Relaxed structures from a DFT study of S on As's site at the As core of the Frank partial of vacancy type in GaAs (F-43m)

They can include metastable forms and reference structures, such as a clean host or a free molecule. Learned potentials proposed many of the starting structures, and made any amorphous part.

The defect in the dipole's cell (As307Ga308S, charge +1), relaxed in r2SCAN:
616
Lattice="21.3215 -21.2769 -1.8854 20.0624 21.2769 1.9412 0 0 16.0337" pbc="T T T"
As 23.977 -11.874 0.05
Ga 26.294 -11.039 0.028
As 26.295 -8.582 0.033
Ga 28.539 -7.61 0.01
As 33.069 -7.426 0.035
Ga 7.86 -6.661 0.044
As 28.514 -5.203 0.023
Ga 24.01 -4.544 0.041
As 7.901 -4.192 0.034
Ga 30.554 -3.873 0.036
Ga 10.267 -3.662 -0.035
Ga 3.351 -2.966 0.032
As 24.098 -2.11 0.038
Ga 29.538 -1.694 0.036
Ga 26.361 -1.224 0.021
As 3.495 -0.478 0.045
As 19.115 -18.339 0.092
Ga 21.503 -17.577 0.095
As 21.598 -15.115 0.073
Ga 23.956 -14.337 0.062
Ga 16.952 -14.101 0.078
As 17.006 -11.635 0.071
Ga 19.351 -10.947 0.065
Ga 12.432 -10.411 0.078
As 19.381 -8.497 0.062
As 12.446 -7.956 0.089
Ga 21.703 -7.753 0.053
Ga 14.812 -7.392 0.059
Ga 35.279 -6.242 0.054
As 21.708 -5.308 0.052
As 14.843 -4.956 0.059
Ga 17.19 -4.329 0.065
As 35.282 -3.722 0.051
Ga 37.642 -2.843 0.057
As 17.239 -1.907 0.086
Ga 19.556 -1.171 0.066
Ga 12.627 -0.664 0.09
As 37.713 -0.348 0.05
As 12.62 1.673 0.952
Ga 9.546 7.593 1.759
As 7.437 6.168 1.899
As 14.071 7.675 1.917
As 9.548 10.045 1.859
Ga 11.689 11.373 1.923
Ga 27.512 -14.295 2.014
As 27.489 -11.793 2.033
Ga 29.695 -10.626 2.01
As 29.769 -8.162 2.027
Ga 25.154 -7.767 2.041
Ga 31.893 -6.765 2.044
As 25.153 -5.317 2.042
Ga 27.411 -4.387 2.028
As 31.888 -4.259 2.042
As 4.492 -3.853 2.035
Ga 6.878 -3.209 2.048
Ga 34.057 -2.923 2.049
As 27.724 -1.955 2.031
Ga 22.991 -1.249 2.047
As 34.067 -0.299 2.041
Ga 4.806 0.304 2.027
Ga 31.872 0.995 2.03
As 22.981 1.178 2.042
Ga 25.291 1.952 2.031
As 4.983 2.811 2.012
As 32.159 3.476 2.022
Ga 7.396 3.571 2.031
Ga 34.544 4.032 2.024
As 25.298 4.358 2.022
As 18.525 4.529 2.04
Ga 27.645 4.923 2.02
Ga 20.819 5.304 2.023
As 34.657 6.518 2.013
As 27.725 7.356 2.005
As 20.841 7.742 1.992
Ga 30.105 7.857 2.008
Ga 23.158 8.476 1.996
Ga 16.329 8.597 1.959
As 30.126 10.314 2
As 23.185 10.918 1.983
As 16.309 11.038 1.951
Ga 25.526 11.593 1.989
Ga 18.618 11.871 1.966
As 25.557 14.039 1.979
As 18.637 14.326 1.956
Ga 20.978 15.103 1.967
As 21.043 17.563 1.96
As 22.692 -18.405 2.103
Ga 17.944 -17.487 2.095
As 25.157 -15.147 2.056
As 18.073 -15.009 2.082
Ga 20.435 -14.275 2.079
As 20.486 -11.812 2.069
As 13.551 -11.34 2.072
Ga 22.822 -11.044 2.057
Ga 15.902 -10.717 2.074
As 22.845 -8.586 2.054
As 15.924 -8.265 2.073
As 8.958 -7.578 2.056
Ga 18.271 -7.622 2.067
Ga 11.307 -6.979 2.065
As 18.293 -5.184 2.07
As 11.318 -4.493 2.07
Ga 20.608 -4.453 2.059
Ga 13.723 -4.117 2.062
As 20.683 -2.016 2.059
As 13.691 -1.71 2.074
Ga 16.076 -1.07 2.071
As 7.145 -0.706 2.052
Ga 38.953 0.459 2.053
As 16.226 1.327 2.073
Ga 18.506 2.1 2.052
Ga 13.96 5.279 2.116
As 11.534 4.764 2.484
As 12.712 1.525 3.438
As 10.85 6.899 3.666
Ga 12.901 8.299 3.914
As 12.893 10.73 3.926
As 15.15 14.262 3.945
As 17.504 17.604 3.949
Ga 26.287 -11.046 4.044
As 26.29 -8.586 4.045
As 12.449 -7.943 4.045
Ga 28.521 -7.588 4.027
As 33.076 -7.454 4.043
As 28.504 -5.188 4.037
Ga 24.014 -4.547 4.05
Ga 30.552 -3.871 4.043
As 35.282 -3.727 4.05
Ga 3.35 -2.966 4.032
Ga 29.535 -1.693 4.019
Ga 26.363 -1.23 4.046
As 3.498 -0.48 4.006
Ga 1.163 0.398 3.998
As 30.532 0.501 4.039
Ga 35.361 0.52 4.038
As 26.393 1.15 4.045
Ga 21.849 2.019 4.044
Ga 15.039 2.135 4.019
As 35.623 3.05 4.032
Ga 3.761 3.653 3.997
As 28.735 4.116 4.043
As 21.907 4.453 4.034
Ga 31.124 4.477 4.038
Ga 24.216 5.19 4.041
Ga 17.419 5.357 4.04
As 31.214 6.934 4.018
Ga 33.58 7.477 4.021
As 24.269 7.619 4.001
As 17.429 7.789 3.982
Ga 26.611 8.269 3.988
Ga 19.731 8.588 3.995
As 26.642 10.702 3.987
As 19.747 11.035 3.976
Ga 29.017 11.239 4.001
Ga 15.136 11.787 3.954
Ga 22.075 11.791 3.984
As 22.115 14.247 3.974
Ga 24.467 14.952 3.985
Ga 17.47 15.136 3.957
Ga 19.873 18.402 3.959
As 19.971 20.879 3.951
As 19.115 -18.339 4.102
Ga 21.503 -17.58 4.107
As 21.602 -15.117 4.082
Ga 23.963 -14.342 4.069
Ga 16.954 -14.106 4.085
As 23.973 -11.878 4.062
As 17.007 -11.64 4.076
Ga 19.353 -10.949 4.074
Ga 12.439 -10.399 4.061
As 19.383 -8.498 4.07
Ga 21.706 -7.756 4.061
Ga 14.812 -7.37 4.081
Ga 7.857 -6.657 4.064
Ga 35.278 -6.251 4.059
As 21.711 -5.31 4.061
As 14.833 -4.929 4.089
Ga 17.184 -4.32 4.072
As 7.896 -4.186 4.072
Ga 37.64 -2.844 4.064
As 24.099 -2.113 4.053
As 17.235 -1.898 4.059
Ga 19.552 -1.163 4.051
Ga 12.686 -0.792 4.133
As 37.712 -0.348 4.055
As 19.544 1.268 4.083
As 8.552 2.602 4.06
As 15.149 4.528 4.073
Ga 10.261 -3.66 4.176
Ga 8.245 0.094 4.152
Ga 11.002 3.169 4.25
As 10.341 -1.239 4.816
Ga 28.609 1.826 4.799
Ga 9.55 7.347 5.804
As 9.606 9.888 5.833
As 7.358 6.144 5.906
As 13.996 7.541 5.943
Ga 11.691 11.33 5.929
As 27.499 -11.806 6.04
Ga 29.723 -10.667 5.965
As 29.78 -8.189 6.007
Ga 31.892 -6.769 6.038
Ga 27.412 -4.385 6.047
As 31.889 -4.258 6.046
As 4.466 -3.856 6.043
As 27.741 -1.955 6.046
As 34.127 -0.33 6.05
Ga 4.664 0.334 6.033
Ga 31.932 0.874 6.04
As 22.932 1.169 6.047
Ga 25.214 1.912 6.037
As 4.954 2.817 6.004
As 32.157 3.412 6.03
Ga 7.371 3.596 6.029
Ga 34.531 4.022 6.036
As 25.337 4.341 6.028
Ga 27.669 5.058 6.025
Ga 20.801 5.294 6.038
As 34.657 6.509 6.028
As 27.71 7.454 6.013
As 20.852 7.735 5.996
Ga 30.108 7.877 6.016
Ga 16.253 8.53 5.982
Ga 23.166 8.478 6.002
As 30.134 10.33 6.008
As 23.187 10.918 5.99
As 16.284 10.99 5.963
Ga 25.532 11.576 5.998
Ga 18.595 11.849 5.976
As 25.56 14.029 5.992
As 18.627 14.311 5.965
Ga 20.97 15.095 5.974
As 21.04 17.558 5.964
As 22.696 -18.405 6.117
Ga 17.945 -17.486 6.104
As 25.15 -15.15 6.08
As 18.077 -15.007 6.092
Ga 20.441 -14.275 6.089
Ga 27.502 -14.311 6.056
As 20.487 -11.812 6.079
As 13.541 -11.319 6.078
Ga 22.823 -11.045 6.07
Ga 15.901 -10.729 6.078
As 22.846 -8.586 6.065
As 15.924 -8.282 6.074
Ga 25.156 -7.768 6.053
As 8.974 -7.586 6.064
Ga 18.268 -7.624 6.074
Ga 11.358 -7.101 6.077
As 25.154 -5.317 6.054
As 18.286 -5.187 6.074
As 11.408 -4.672 6.083
Ga 20.601 -4.457 6.063
Ga 13.739 -4.011 6.097
Ga 6.832 -3.179 6.067
Ga 34.072 -2.94 6.055
As 20.651 -2.022 6.064
As 13.849 -1.564 6.135
Ga 22.965 -1.258 6.053
Ga 16.197 -1.026 6.082
As 6.921 -0.645 6.088
Ga 38.962 0.457 6.061
As 16.043 1.378 6.125
Ga 18.379 2.116 6.074
As 18.497 4.542 6.063
Ga 13.893 5.097 6.072
As 12.1 3.46 6.373
As 10.377 -1.197 7.342
Ga 28.608 1.828 7.273
As 10.709 6.872 7.855
Ga 12.829 8.219 7.937
As 12.878 10.678 7.936
Ga 28.546 -7.62 8.03
As 33.071 -7.44 8.048
As 28.518 -5.211 8.041
As 7.913 -4.182 8.049
Ga 10.274 -3.629 7.984
Ga 3.352 -2.96 8.048
Ga 26.358 -1.225 8.037
Ga 8.333 0.198 7.964
Ga 1.162 0.399 8.037
As 30.53 0.501 8.038
As 26.391 1.155 8.031
As 8.591 2.816 8.048
As 35.625 3.048 8.04
Ga 3.77 3.651 8.008
As 28.734 4.122 8.012
As 21.913 4.452 8.039
Ga 31.125 4.478 8.018
Ga 24.22 5.19 8.014
As 31.214 6.935 8.018
Ga 33.575 7.492 8.024
As 24.265 7.619 8.013
As 17.446 7.786 7.982
Ga 26.608 8.267 8.034
Ga 19.742 8.587 7.992
As 26.639 10.7 8.013
As 19.75 11.034 7.981
Ga 29.012 11.236 8.012
Ga 15.115 11.77 7.957
Ga 22.075 11.791 7.991
As 22.111 14.245 7.981
As 15.143 14.254 7.952
Ga 24.46 14.951 7.988
Ga 17.465 15.134 7.964
As 17.505 17.605 7.957
Ga 19.878 18.405 7.966
As 19.995 20.883 7.958
As 19.116 -18.338 8.111
Ga 21.505 -17.576 8.117
As 21.607 -15.114 8.098
Ga 23.97 -14.338 8.092
Ga 16.955 -14.1 8.094
As 23.982 -11.876 8.073
As 17.006 -11.634 8.087
Ga 26.301 -11.047 8.053
Ga 19.352 -10.946 8.082
Ga 12.432 -10.41 8.094
As 26.3 -8.588 8.054
As 19.38 -8.495 8.078
As 12.447 -7.954 8.105
Ga 21.703 -7.753 8.068
Ga 14.814 -7.391 8.074
Ga 7.864 -6.652 8.06
Ga 35.276 -6.248 8.067
As 21.706 -5.307 8.068
As 14.844 -4.957 8.074
Ga 24.008 -4.544 8.056
Ga 17.188 -4.322 8.081
Ga 30.554 -3.874 8.05
As 35.282 -3.725 8.067
Ga 37.641 -2.844 8.073
As 24.094 -2.11 8.054
As 17.235 -1.9 8.103
Ga 29.537 -1.695 8.051
Ga 19.552 -1.167 8.083
Ga 12.695 -0.6 8.107
As 3.497 -0.474 8.061
As 37.713 -0.349 8.067
Ga 35.362 0.519 8.062
As 19.555 1.264 8.05
Ga 21.855 2.018 8.053
As 15.107 4.527 8.111
Ga 17.384 5.356 8.076
Ga 14.943 2.123 8.227
Ga 10.725 4.363 8.16
As 12.589 1.732 8.877
Ga 9.484 7.564 9.834
As 14.096 7.667 9.937
As 9.547 10.025 9.896
Ga 11.688 11.353 9.927
Ga 29.7 -10.633 10.035
Ga 27.41 -4.385 10.041
Ga 6.89 -3.181 10.049
As 27.723 -1.954 10.044
As 7.17 -0.666 10.037
Ga 4.812 0.311 10.039
Ga 31.872 0.995 10.046
Ga 25.29 1.952 10.047
As 4.971 2.813 10.028
As 32.159 3.476 10.038
Ga 7.369 3.6 10.028
Ga 34.545 4.032 10.04
As 25.296 4.359 10.038
Ga 27.643 4.923 10.036
Ga 20.819 5.306 10.043
As 7.376 6.176 9.963
As 34.66 6.518 10.029
As 27.724 7.356 10.021
As 20.84 7.745 10.011
Ga 30.105 7.857 10.024
Ga 23.157 8.478 10.014
Ga 16.341 8.597 9.978
As 30.127 10.313 10.016
As 23.187 10.921 9.999
As 16.31 11.037 9.966
Ga 25.528 11.598 10.006
Ga 18.617 11.872 9.981
As 25.562 14.046 9.995
As 18.639 14.327 9.972
Ga 20.979 15.105 9.983
As 21.044 17.565 9.977
As 22.698 -18.404 10.126
Ga 17.944 -17.487 10.112
As 25.166 -15.148 10.105
As 18.073 -15.008 10.099
Ga 20.435 -14.275 10.097
Ga 27.523 -14.298 10.086
As 20.486 -11.811 10.086
As 27.493 -11.795 10.068
As 13.551 -11.34 10.087
Ga 22.821 -11.043 10.075
Ga 15.902 -10.716 10.09
As 22.844 -8.585 10.07
As 15.923 -8.264 10.09
As 29.772 -8.167 10.055
Ga 25.153 -7.767 10.056
As 8.96 -7.579 10.07
Ga 18.269 -7.619 10.083
Ga 11.308 -6.975 10.079
Ga 31.893 -6.766 10.053
As 25.152 -5.316 10.057
As 18.291 -5.18 10.086
As 11.322 -4.489 10.083
Ga 20.605 -4.451 10.075
As 31.889 -4.259 10.055
Ga 13.729 -4.119 10.081
As 4.502 -3.841 10.05
Ga 34.058 -2.923 10.063
As 20.679 -2.013 10.077
As 13.699 -1.722 10.088
Ga 22.988 -1.248 10.063
Ga 16.073 -1.066 10.097
As 34.067 -0.299 10.057
Ga 38.954 0.46 10.069
As 22.98 1.179 10.059
As 16.241 1.328 10.109
Ga 18.512 2.101 10.076
As 18.527 4.53 10.061
Ga 13.996 5.275 10.135
As 11.576 4.755 10.541
As 12.729 1.495 11.384
As 10.872 6.884 11.722
Ga 12.902 8.308 11.911
As 12.896 10.736 11.936
Ga 28.514 -7.577 12.041
Ga 3.352 -2.964 12.046
Ga 29.536 -1.692 12.035
As 3.5 -0.478 12.018
Ga 1.165 0.4 12.014
Ga 15.016 2.132 12.039
As 8.545 2.584 12.049
As 35.623 3.051 12.05
Ga 3.772 3.651 12.024
As 31.215 6.934 12.034
Ga 33.58 7.477 12.036
As 24.27 7.619 12.018
As 17.43 7.79 12.008
Ga 26.611 8.27 12.004
Ga 19.732 8.59 12.016
As 26.642 10.703 12.003
As 19.75 11.038 11.991
Ga 29.017 11.239 12.016
Ga 15.138 11.791 11.966
Ga 22.078 11.795 12
As 15.151 14.264 11.959
As 22.12 14.252 11.99
Ga 24.473 14.962 12.001
Ga 17.471 15.138 11.973
As 17.505 17.606 11.966
Ga 19.873 18.403 11.975
As 19.971 20.88 11.968
As 19.116 -18.339 12.12
Ga 21.505 -17.581 12.126
As 21.597 -15.117 12.104
Ga 23.954 -14.341 12.096
Ga 16.951 -14.105 12.1
As 23.97 -11.876 12.082
As 17.005 -11.639 12.092
Ga 26.282 -11.039 12.064
Ga 19.351 -10.948 12.09
Ga 12.439 -10.4 12.076
As 26.286 -8.58 12.064
As 19.381 -8.497 12.086
As 12.45 -7.946 12.059
Ga 21.704 -7.754 12.076
Ga 14.812 -7.372 12.101
As 33.075 -7.439 12.056
Ga 7.857 -6.656 12.074
Ga 35.281 -6.244 12.072
As 21.71 -5.308 12.076
As 28.5 -5.181 12.052
As 14.834 -4.932 12.11
Ga 24.012 -4.545 12.064
Ga 17.184 -4.321 12.092
As 7.896 -4.185 12.074
Ga 30.552 -3.87 12.056
As 35.283 -3.722 12.066
Ga 37.642 -2.841 12.08
As 24.099 -2.111 12.068
As 17.232 -1.899 12.084
Ga 19.55 -1.164 12.073
Ga 26.363 -1.229 12.061
Ga 12.693 -0.79 12.142
As 37.712 -0.346 12.071
As 30.533 0.502 12.055
Ga 35.361 0.521 12.054
As 26.393 1.151 12.061
As 19.549 1.268 12.106
Ga 21.853 2.019 12.065
As 28.735 4.116 12.059
As 15.15 4.526 12.111
As 21.908 4.453 12.052
Ga 31.124 4.477 12.054
Ga 24.217 5.19 12.059
Ga 17.421 5.357 12.062
Ga 10.262 -3.663 12.187
Ga 8.24 0.08 12.164
Ga 10.995 3.076 12.207
As 10.342 -1.242 12.828
Ga 28.609 1.827 12.816
Ga 9.653 7.356 13.9
As 9.621 9.891 13.867
Ga 11.694 11.351 13.934
Ga 29.714 -10.645 13.973
As 29.774 -8.173 14.021
Ga 4.66 0.328 14.049
As 4.986 2.813 14.028
As 32.156 3.412 14.047
Ga 7.428 3.57 14.043
As 25.339 4.34 14.044
Ga 27.67 5.059 14.041
As 7.443 6.133 13.974
As 34.655 6.51 14.043
As 27.711 7.455 14.029
As 13.983 7.582 13.962
As 20.853 7.735 14.015
Ga 30.108 7.877 14.032
Ga 16.256 8.545 14.004
Ga 23.168 8.478 14.02
As 30.134 10.33 14.024
As 23.187 10.918 14.007
As 16.29 11.003 13.978
Ga 25.532 11.576 14.013
Ga 18.602 11.855 13.991
As 25.56 14.028 14.007
As 18.63 14.315 13.981
Ga 20.973 15.098 13.989
As 21.042 17.56 13.98
As 22.705 -18.405 14.133
Ga 17.942 -17.486 14.12
As 25.158 -15.151 14.096
As 18.069 -15.007 14.108
Ga 20.43 -14.274 14.104
Ga 27.513 -14.312 14.07
As 20.483 -11.81 14.095
As 27.499 -11.804 14.054
As 13.54 -11.319 14.094
Ga 22.817 -11.04 14.085
Ga 15.9 -10.73 14.097
As 22.842 -8.583 14.081
As 15.924 -8.283 14.093
Ga 25.15 -7.761 14.069
As 8.972 -7.586 14.078
Ga 18.268 -7.626 14.091
Ga 11.357 -7.11 14.091
Ga 31.892 -6.762 14.055
As 25.152 -5.311 14.07
As 18.288 -5.19 14.092
As 11.406 -4.682 14.094
Ga 20.602 -4.459 14.081
Ga 27.41 -4.378 14.062
As 31.888 -4.253 14.062
Ga 13.737 -4.015 14.116
As 4.456 -3.869 14.058
Ga 6.82 -3.21 14.072
Ga 34.073 -2.938 14.072
As 20.655 -2.024 14.082
As 27.743 -1.949 14.061
Ga 22.968 -1.259 14.071
Ga 16.191 -1.03 14.108
As 6.896 -0.689 14.078
As 34.128 -0.329 14.066
Ga 38.963 0.458 14.078
Ga 31.932 0.875 14.057
As 22.936 1.168 14.066
As 16.036 1.375 14.137
Ga 25.217 1.912 14.055
Ga 18.378 2.114 14.094
Ga 34.53 4.022 14.052
As 18.499 4.54 14.083
Ga 13.892 5.148 14.094
Ga 20.804 5.293 14.058
As 13.838 -1.56 14.156
As 12.075 3.553 14.284
Ga 28.61 1.829 15.289
As 10.333 -1.233 15.354
S 10.851 7.04 15.902
Ga 8.251 0.087 15.992
As 26.394 1.155 16.05
Ga 3.785 3.649 16.024
As 28.735 4.122 16.029
Ga 31.125 4.478 16.035
Ga 24.223 5.189 16.031
As 31.214 6.936 16.035
Ga 33.575 7.492 16.041
As 24.267 7.618 16.03
As 17.443 7.789 16
Ga 12.857 8.328 15.951
Ga 19.742 8.587 16.009
As 26.638 10.698 16.029
As 12.887 10.754 15.954
As 19.748 11.033 15.998
Ga 29.011 11.236 16.027
Ga 15.139 11.798 15.975
Ga 22.074 11.787 16.008
As 22.106 14.24 15.998
As 15.15 14.273 15.969
Ga 24.454 14.941 16.005
Ga 17.473 15.143 15.981
As 17.508 17.611 15.973
Ga 19.882 18.407 15.983
As 19.997 20.884 15.974
Ga 1.162 0.399 16.054
As 30.531 0.502 16.055
Ga 35.362 0.519 16.079
As 19.556 1.261 16.066
Ga 21.857 2.016 16.071
As 8.537 2.62 16.087
As 35.622 3.048 16.056
As 21.916 4.45 16.056
As 15.089 4.561 16.128
Ga 17.385 5.36 16.091
Ga 26.609 8.266 16.05
Ga 14.959 2.172 16.22
Ga 10.881 3.491 16.353
